Calculated properties

| crystal | symmetry | case | functional | remark | result |
|---|---|---|---|---|---|
| 4H-SiC(11-20), clean before adsorbing 0.9 O nm⁻² | - | surface unit cell of 1.07 nm² | r2SCAN+rVV10 | a rebuilt layer, which a real surface needn't reach; this coverage is unstable against its neighbours, or a lower structure was missed | no. of broken back bonds (whole cell) 1 |
| CH2CH2NCH2* dissociation to C2H4* + CH2N* on Ni2Al3(10-11)-Al | - | - | rev-vdW-DF2 | - | d_TS(C-N), breaking bond 2.37 angstrom; imaginary frequency of the transition state (magnitude, rigid slab) 201 cm⁻¹; net adsorbate charge at the transition state from Bader analysis -2.35 e; ZPE(TS) − ZPE(reactant state) -0.09 eV |
| gaseous SbCl2(OSiMe3) | - | name: dichloro(trimethylsiloxo)antimony | ωB97X-D3(BJ) | - | Hirshfeld partial charge on antimony 0.57 e; Hirshfeld charge on each Cl atom -0.17 e; Hirshfeld charge of the trimethylsilanolate ligand -0.21 e |
| O vacancy with 2 N in place of 2 O beside it near the interface of SiO2 on the polar faces of GaN | - | depth 0.7 Å in a-SiO2 from interface 1 with the Ga face (0001) of GaN | r2SCAN meta-GGA | one site in one model; a metastable level in HSE06; involves a charge at which two N have bonded as N2 or its anion; the defect moves or rebonds away from this site; includes a wider rearrangement of the stack; its depth differs with its charge; the same calculation in HSE06 missed its lab check | E_t − E_v (+3/+2), GaN 0.70 eV |
| H-decorated O vacancy close to the interface of Si4O5N2 on Si(001) | - | depth in a-Si4O5N2 = 0.6 Å, relative to interface 1 | HISS | one site in one model; shallow levels aren't counted | most stable defect charge state with the Fermi energy at the top of the silicon valence band 1 e; defect charge state with the Fermi level at the Si conduction band edge -1 e |
| polar orthorhombic HfO2 | Pca21 | hafnium-site strontium (SrHf), spin state with total moment 0 μB for defect charge 0 and 1 μB for defect charge -1 | HSE06 hybrid DFT | a lower electronic state was found; one charge is never the lowest (negative U); from an extrapolated curve; such values missed their lab check | E(q = -1, R_eq of q = 0) − E(q = -1, R_eq of q = -1) 4.38 eV; mean number of phonons emitted (Huang–Rhys factor) on relaxing in charge state -1 from the charge 0 geometry 170 |
| Ti/Al(110) (single adatom) | - | - | transition-state theory on PBEsol with r2SCAN+rVV10's prefactor | the same calculation in r2SCAN+rVV10 missed its lab check on barriers; the adatom is metastable, as it's lower once it enters or rearranges the surface; the prefactor is assumed, and may be tenfold off; only a scale, as the barrier is under 3 kT | exchange frequency per pathway with a surface atom at 25 °C 4.2e+11 s⁻¹; exchange frequency per pathway with a surface atom at 100 °C 7.3e+11 s⁻¹; exchange frequency per pathway with a surface atom at 250 °C 1.4e+12 s⁻¹; exchange frequency per pathway with a surface atom at 400 °C 2e+12 s⁻¹ |
| C_Si near the nitrided SiO2/4H-SiC(11-20) interface | - | 0.9 Å into the 4H-SiC from interface 1, at a site bonded to 1 C + 2 N + 1 O | TASK | one site in one model; shallow levels aren't counted | stable net charge throughout the forbidden gap of the 4H polytype of SiC 0.00 e |